Formula & Symmetry & Functional & Result \\
\hline
Ru2CoCu & Pmmm & SevenNet-l3i5 (machine-learned potential) & G_Hill 66.46 GPa; Young's modulus (Voigt–Reuss–Hill average) 182.3 GPa; Poisson's ratio (Voigt–Reuss–Hill average) 0.371; longitudinal sound speed in the polycrystalline material 5.517 km/s; transverse sound velocity v_t of the polycrystalline aggregate 2.494 km/s; Debye temperature from elastic constants 359.7 K \\
Al2PAs & Pmn21 & GGA-PBEsol & G_Hill 42.57 GPa; Young's modulus (Voigt–Reuss–Hill average) 108.3 GPa; Poisson's ratio (Voigt–Reuss–Hill average) 0.272; empirical-model Hv 6.428 GPa; longitudinal sound speed in the polycrystalline material 6.656 km/s; transverse sound velocity v_t of the polycrystalline aggregate 3.723 km/s \\